Calculated properties

## AlMo<sub>4</sub>S<sub>8</sub> (I-4m2), (001) facet, 9.7 Å slab
HISS results
remark: doubtful: this k-mesh is coarse for a metal
valence band maximum below the vacuum level: 5.89 eV